Simulation summary

* Co3Ni2(001) [C2/m], 11.6-Å-thick slab: r²SCAN density of states within about 0.2 eV of the Fermi level 0.885 states/eV per atom, spin polarisation near the Fermi level -72.50 %, largest spin moment on one atom 1.981 μB